RPBE ΔSCF on r²SCAN+rVV10 geometries gives a surface Mo atom (bonded to 10 Mo, and to Ti of the adsorbate; level with the adsorbate-free surface's top heavy atom) beside the adsorbed product of the step TiCl3* → TiCl2* + Cl* (earlier: TiCl4 dissociates at its bond to Cl) on clean (110) surface of molybdenum (coverage 0.89 per nm²) (remark: its lab check passed, but had no case like this; the product may have lower forms) a core-level Mo 3d5/2 binding energy (from the Fermi level, calibrated to one measured line) of 227.46 eV and a core-level Mo 3d5/2 binding-energy shift (relative to the substrate's own line) of -0.44 eV.